Calculated properties

Compound & System & Method & Remark & E$_{f}$/atom, referenced to the bulk metal [eV] & E$_{b}$ = (E$_{slab}$ + n E$_{atom}$ − E$_{cluster}$/slab)/n [eV] \\
\hline
Cu_3 cluster on Si(111):H with each top-layer Si atom bonded to one H & most favorable adsorption geometry found, cluster unreacted with the surface & r²SCAN+rVV10 & this method missed its lab check; rests on an intact structure that is metastable against reacting with the surface & 1.81 & 2.33 \\
a 2-atom Mo cluster on α-cristobalite SiO2(101) with 2.4 OSiMe3 and 2.4 OH per nm² & lowest form found, unreacted with the surface & r²SCAN+rVV10 & this method missed its lab check; may include a change of the surface itself; an atom lies within the surface; rests on an intact structure that is metastable against reacting with the surface & 4.23 & 1.76 \\